We ran PBEsol+DMFT on a (001) slab of MnRhP (Pnma) (film thickness 3.5 Å) and found that its highest long-lived on-site d-electron moment in the paramagnetic (PM) phase is 3.742 Bohr magnetons and its max. d-shell μ_inst is 3.854 Bohr magnetons.
We ran SevenNet-0 (machine-learned potential) on MgCu9Sn2 (R-3m) and found that its elastic stiffness c44 is 17.02 GPa and its VRH Poisson's ratio is 0.415.
We ran PET-OMat-S (machine-learned potential) on a neutral Zn vacancy (V_Zn) (next to 3 Zn) in Y2PtZn3 (Pmm2) (24-atom simulation cell, with respect to the elemental phases) and found that its energy of formation is 1.32 eV.
When Fe on the Cu site (Fe_Cu) in lanthanum cuprate (La2CuO4) (Cmce) (site fraction 1/4) is calculated with r2SCAN+rVV10, the electronic DOS in a window of about ±0.4 eV centered on the Fermi energy is 0.108 states/eV per atom, the spin polarization ratio near the Fermi energy is -19.14 %, the total magnetic moment per cell is 3.586 Bohr magnetons and the highest spin moment of any atom is 3.406 Bohr magnetons.
When a (100) slab of CaY2As2 (P4/mbm) (film thickness 3.9 Å) is calculated with optB88-vdW (remark: doubtful: it includes the strain energy of another functional's geometry), the surface energy is 1.55 J/m^2.
We ran PET-OMat-S (machine-learned potential) on a (11-20) slab of In3Ga2As2Sb3 (R3m) (film thickness 6.6 Å) and found that its surface energy is 0.42 J/m^2.
We ran SevenNet-0 (machine-learned potential) on Ag4Hg2Sn2SeS7 (P1) and found that its volume per atom is 26.1 Å3/atom.
We ran HISS on N on the O site (N_O) (site 4 of 5) in sodium triniobate (NaNb3O8) (Pmmn) (site fraction 1/32) and found that its calculated largest energy gap near the Fermi level is 3.872 eV, its calculated highest occupied to lowest unoccupied eigenvalue gap is 3.872 eV, its total magnetic moment per cell is 1 Bohr magnetons and its highest spin moment of any atom is 0.737 Bohr magnetons.
We ran DFT (r2SCAN) on a neutral Y vacancy in Y3CoAlS7 (P63) (24-atom cell) (remark: doubtful: the moment doesn't fit the electron count, so bands are partly filled on this k-mesh) and found that its total magnetic moment per cell is 0.889 Bohr magnetons and its highest spin moment of any atom is 0.226 Bohr magnetons.
We ran PBE0-1/3 on Cr on the vanadium site (Cr_V) in TaVO5 (Pnma) (site fraction 1/4) (remark: doubtful) and found that its calculated largest energy gap near the Fermi level is 3.693 eV.
When neutral H in an interstitial position (H_i) in vacancy-ordered double perovskite rubidium hafnium chloride (36-atom simulation cell, with respect to the elemental phases) is calculated with DFT (PBEsol), the energy of formation is 2.55 eV.
When SrCaBi2O6 (R3) is calculated with DFT (PBEsol), the bulk modulus B0 is 103 GPa.
We ran DFT (r2SCAN) on a (10-10) slab of La2Rh3Ge (P63/mmc) (film thickness 9.7 Å) and found that its average nearest-neighbour interatomic distance is 2.678 Å, its slab thickness between the outermost nuclei is 8.431 Å and its shortest nearest-neighbor distance is 2.510 Å.
We ran hybrid DFT (HSE06) on a (100) slab of Ta2Co (I4/mcm) (film thickness 6.1 Å) and found that its work function is 3.41 eV.
We ran PET-OMat-S (machine-learned potential) on a neutral Ca vacancy (V_Ca) in Ca2Cu3Ge (P63/mmc) (36-atom simulation cell, with respect to the elemental phases) and found that its energy of formation is 1.18 eV.
When the (010) surface of PuCoC2 (Amm2) (11.2 Å film) is calculated with PET-OMat-S (machine-learned potential), the surface energy is 2.19 J/m^2.